Computed values

Within r2SCAN (VASP, unrelaxed, k points: 2), substitutional B on Si site 1 of plane 2, with 4 Si nearest neighbors, in sample 14 of an amorphous Ti0.50Si0.50 contact to Si is found to have a segregation energy E_seg from the bulk of -0.74 eV and an electron SBH shift of 0.180 eV.